[MACE-MPA-0 (machine-learned potential)] MgZn8 in No. 139 (remark: without LO-TO splitting): ω_max(Γ) = 211 cm⁻¹
[DFT (PBEsol)] In5Al2AsSb6 in No. 160 (remark: without LO-TO splitting): ω_max(Γ) = 343 cm⁻¹
[r2SCAN+D3(BJ)] ZnHfF6 in No. 148 (remark: without LO-TO splitting): ω_max(Γ) = 645 cm⁻¹
[DFT (PBEsol)] AcZn2VN4 in No. 121 (remark: without LO-TO splitting): ω_max(Γ) = 778 cm⁻¹
[DFT (PBEsol)] Sr2PtPd in Fm-3m (remark: without LO-TO splitting): ω_max(Γ) = 144 cm⁻¹
[DFT (PBEsol)] ZrPtSi in No. 62 (remark: without LO-TO splitting): ω_max(Γ) = 388 cm⁻¹
[PET-OMat-S (machine-learned potential)] D022-Mn3Ga, under uniaxial strain of +2% in the [001] direction (remark: without LO-TO splitting): ω_max(Γ) = 254 cm⁻¹
[r2SCAN meta-GGA] BaOs2O6 in No. 162 (remark: without LO-TO splitting): ω_max(Γ) = 670 cm⁻¹
[r2SCAN meta-GGA] Y3Sc2AlN6 in No. 65 (remark: without LO-TO splitting): ω_max(Γ) = 599 cm⁻¹
[optB88-vdW] 1T-PtSe2 in P-3m1, +0.75% shear strain between [11-20] and [0001] (remark: without LO-TO splitting): ω_max(Γ) = 216 cm⁻¹
[r2SCAN meta-GGA] CsBrF2 in No. 58, +1.5% equibiaxial strain in (010), other strain components zero (remark: without LO-TO splitting): ω_max(Γ) = 448 cm⁻¹
[r2SCAN meta-GGA] Ca2PbTe3 in No. 164 (remark: without LO-TO splitting): ω_max(Γ) = 215 cm⁻¹
[HSE06+D3] SnAs2O6F2 in P-3m1 (remark: without LO-TO splitting): ω_max(Γ) = 1059 cm⁻¹
[r2SCAN meta-GGA] CdRhPdZn in F-43m, on the lattice of MgRhPdZn (remark: without LO-TO splitting): ω_max(Γ) = 226 cm⁻¹
[PET-OMAD-S (machine-learned potential)] BaMg2SbBi in No. 156 (remark: without LO-TO splitting): ω_max(Γ) = 225 cm⁻¹
[PET-MAD-S 1.6 (machine-learned potential)] Li2SnO3 in No. 36 (remark: without LO-TO splitting): ω_max(Γ) = 704 cm⁻¹
[r2SCAN meta-GGA] Ta3Mn3Ir3Al2Tl in Imm2, -0.75% biaxial strain in the (001) plane (remark: without LO-TO splitting): ω_max(Γ) = 332 cm⁻¹
[PET-OMAD-S (machine-learned potential)] Y2ScRh3Ni3In3 in No. 44, +0.5% (010) biaxial strain (remark: without LO-TO splitting): ω_max(Γ) = 233 cm⁻¹
[HSE06 hybrid DFT] MgCuO2 in Cmme, +3% uniaxial strain along [010], other dimensions held (remark: without LO-TO splitting): ω_max(Γ) = 521 cm⁻¹
[HSE12] ScMoV4 in No. 216 (remark: without LO-TO splitting): ω_max(Γ) = 275 cm⁻¹
[DFT (PBEsol)] InAl3P3Sb in No. 156 (remark: without LO-TO splitting): ω_max(Γ) = 443 cm⁻¹
[MACE-MPA-0 (machine-learned potential)] InGa4P2As3 in R3m, +2.4% biaxial strain in the (0001) plane (remark: without LO-TO splitting): ω_max(Γ) = 341 cm⁻¹
[DFT (PBEsol)] MgTe in No. 160, -0.5% (0001) biaxial strain (remark: without LO-TO splitting): ω_max(Γ) = 272 cm⁻¹
[DFT (PBEsol)] W3Ta8Mo in No. 71, under an applied pressure of 8 GPa (remark: without LO-TO splitting): ω_max(Γ) = 228 cm⁻¹